compound  space group  case  method  remark  result
HfTiNbGa  P4mm  -  HLE17  -  density of electronic states g(E) within roughly 0.2 eV on either side of the Fermi level 1.100 states/eV per atom; Fermi-surface average of vF 3.129 10⁵ m/s
Ni₄TeS₃  Pm  [100] axis strained by +1.5%, remaining dimensions unchanged  DFT-LDA  -  density of electronic states g(E) within roughly 0.2 eV on either side of the Fermi level 0.740 states/eV per atom
white tin (Sn)  -  under biaxial strain of -0.8% in the (100) plane  WC+SOC  -  density of electronic states g(E) within roughly 0.2 eV on either side of the Fermi level 0.483 states/eV per atom; Fermi-surface average of vF 12.35 10⁵ m/s
VAu₃  P4/mmm  same cell size and shape as NbAu₃  mBEEF  -  density of electronic states g(E) within roughly 0.2 eV on either side of the Fermi level 0.859 states/eV per atom; Fermi-surface average of vF 3.898 10⁵ m/s
L1₁-ordered PtCu  -  -  r²SCAN  -  density of electronic states g(E) within roughly 0.2 eV on either side of the Fermi level 0.392 states/eV per atom; Fermi-surface average of vF 7.971 10⁵ m/s
Ni5Sn  Cmmm  -  GGA-PBEsol  -  density of electronic states g(E) within roughly 0.2 eV on either side of the Fermi level 1.393 states/eV per atom; spin polarization ratio near the Fermi energy -10.28 %; G_VRH 73.90 GPa; VRH-averaged elastic modulus E 197.6 GPa; largest atomic spin magnetic moment 0.063 μ_B; ν_VRH 0.337
Ba₂CuAgGe₆  Amm2  -  OFR2  -  density of electronic states g(E) within roughly 0.2 eV on either side of the Fermi level 0.227 states/eV per atom
Zr3O4  I4/mmm  -  N12  -  density of electronic states g(E) within roughly 0.2 eV on either side of the Fermi level 0.211 states/eV per atom
Zr₄InSiC₂  P6̄m2  -  HSE  -  density of electronic states g(E) within roughly 0.2 eV on either side of the Fermi level 0.320 states/eV per atom
CuPt₄  I4/m  -  BLYP  -  density of electronic states g(E) within roughly 0.2 eV on either side of the Fermi level 1.265 states/eV per atom
ScZr4Cd  Cmmm  on the lattice of ScZr4In  GGA-PBEsol  doubtful: the average over energy may be far from the value at the Fermi level itself, and can even change the other way  density of electronic states g(E) within roughly 0.2 eV on either side of the Fermi level 1.290 states/eV per atom
CaGa₃Al  I4mm  -  DFT-LDA  -  density of electronic states g(E) within roughly 0.2 eV on either side of the Fermi level 0.195 states/eV per atom
SrScPd₂Al  I4̄m2  -  GGA-PBEsol  -  density of electronic states g(E) within roughly 0.2 eV on either side of the Fermi level 0.677 states/eV per atom; G_VRH 23.80 GPa; VRH-averaged elastic modulus E 64.77 GPa; elastic stiffness c11 100.6 GPa; elastic stiffness c12 66.65 GPa; elastic stiffness c13 62.34 GPa
hcp Au  P63/mmc  +1% uniaxial strain along [11-20]  DFT-LDA  -  density of electronic states g(E) within roughly 0.2 eV on either side of the Fermi level 0.294 states/eV per atom; Fermi-surface average of vF 12.95 10⁵ m/s
BaMg₄Ge₂Si  P4/mmm  -  DFT-LDA  -  density of electronic states g(E) within roughly 0.2 eV on either side of the Fermi level 0.198 states/eV per atom
La2CuAu  Amm2  -  vdW-DF-C09  -  density of electronic states g(E) within roughly 0.2 eV on either side of the Fermi level 0.846 states/eV per atom; Fermi-surface average of vF 3.197 10⁵ m/s